freestanding (010)-oriented film of θ-phase Al2O3 (C2/m, 3 cation layers thick), bare slab, Miller indices for a 11.8 × 2.9 × 5.6 Å cell
functional: one-shot HSE06 on r2SCAN+rVV10 orbitals and geometries
remark: not checked against measurements
energy of the crystal that it was cut from relative to the bulk α (corundum, R-3c) phase: 45.1 meV per cation